BEEF-vdW on rev-vdW-DF2 geometries gives an ordered monolayer of the phosphonic acid C18H39O3P (R-PO(OH)2 → RPO3* + H2, R = octadecyl) on bare NiAl(110) (3.46 molecules per nm², 2 per cell) (remark: not checked against measurements) a substrate workfunction (WF) before SAM deposition of 4.90 eV.
HSE gives an Al–H defect pair (Al_Ti–H_i) in tetragonal SrTiO3 (charge +1, spin 1/2, about C1 symmetry, nucleus: Sr with 1 H at 2.44 Å and 11 O at 2.54 to 2.87 Å, 2.85 Å from the atom with the most spin) (remark: some of the distortion may be the host's own; the isotropic part lacks core polarization) a ⁸⁷Sr hyperfine principal value A1 (ordered by increasing magnitude) of 4.41 MHz, an intermediate-magnitude principal value of the ⁸⁷Sr hyperfine tensor of 4.79 MHz and a ⁸⁷Sr hyperfine principal component Azz (largest in magnitude) of 5.72 MHz.
binary-encounter-Bethe (BEB) theory on G0W0 levels//ωB97X-D3(BJ) predicts that gaseous P(OMe)3 (name: trimethoxyphosphine) (remark: not checked against measurements) has a total ionisation cross section σ_ion for 70 eV electrons of 17.3 Å², a total ionisation cross section σ_ion for 100 eV electrons of 17.2 Å², a total ionisation cross section σ_ion for 200 eV electrons of 14.0 Å², a total ionisation cross section σ_ion for 500 eV electrons of 8.42 Å² and a total ionisation cross section σ_ion for 1000 eV electrons of 5.15 Å².
TASK on r²SCAN+rVV10 geometries gives Sb-doped 2H-WSe2 (P63/mmc) with 2.08% of Se sites substituted (6.7×10²⁰ cm⁻³) (neutral dopants periodically arranged in the layered bulk, cell fixed to the undoped r2SCAN+rVV10 one, spin-orbit interaction omitted) (remark: not checked against measurements) a shift of the valence band maximum on doping, referenced to the host atomic cores of 0.067 eV, a retained spectral weight at the valence band maximum (VBM) of 97 %, an antimony character of the valence band edge of 2.7 %, a doping-induced conduction band edge shift (aligned at the host cores) of 0.016 eV, a spectral weight retained by the conduction band edge of 98 % and a CBM weight on Sb of 0.4 %.